digallium pentatelluride in I4/m, No. 87 ((001) in-plane biaxial strain of -1.2%) was studied in GGA-PBEsol, where its V/N equals 29.3 Å³ per atom.
Zn6SeSTe4 in I222, No. 23 was studied in Stillinger-Weber (force field) (remark: doubtful: it relaxed to a cell whose proportions differ from the given one's by over 8%), where its lowest zone-center optical phonon frequency (negative if imaginary) equals 48.80 cm^-1.